Computed values

ωB97X-D3(BJ) gives gaseous LiMe⁺ (doublet, cation of: methyllithium) a zero point energy (ZPE) of 0.876 eV, a lowest harmonic vibrational frequency of 247 cm⁻¹ and an ω_max (harmonic) of 3255 cm⁻¹.

ωB97X-D3(BJ) gives gaseous YMe2(OH)⁺ (doublet, cation of: hydroxodimethylyttrium) a zero point energy (ZPE) of 2.145 eV.

ωB97X-D3(BJ) predicts that gaseous Mo(PF3)3⁻ (doublet, anion of: tris(trifluorophosphine)molybdenum) has a zero point energy (ZPE) of 0.841 eV.

ωB97X-D3(BJ) predicts that gaseous TiCp(NMe2)3 (name: (cyclopentadienyl)tris(dimethylamido)titanium) has a zero point energy (ZPE) of 9.067 eV.

ωB97X-D3(BJ) predicts that gaseous V(OiPr)2 (name: diisopropoxovanadium) has a zero point energy (ZPE) of 5.365 eV.

ωB97X-D3(BJ) gives gaseous InF3(NHMe2)⁻ (doublet, anion of: (dimethylamine)trifluoroindium) a zero point energy (ZPE) of 2.710 eV.

ωB97X-D3(BJ) predicts that gaseous CF2ClI⁺ (doublet, cation of: chlorodifluoroiodomethane) has a zero point energy (ZPE) of 0.332 eV, a lowest harmonic vibrational frequency of 115 cm⁻¹ and an ω_max (harmonic) of 1318 cm⁻¹.